1. zinc diselenite (Pbcn), Zn_i defect: HSE (remark: further charges may be stable) transition level ε(2+/0) measured from the VBM 2.19 eV, transition level ε(2+/0) measured down from the CBM 2.22 eV